Simulation summary

According to r²SCAN+rVV10, Bi2Sb2Te3Se3 (space group R3m) (T = 300 K) has a median mean free path (MFP) of heat-conducting phonons of 26 nm, a median phonon group velocity (heat-carrying modes) of 1.4 km/s and a median heat-carrier lifetime of 18 ps.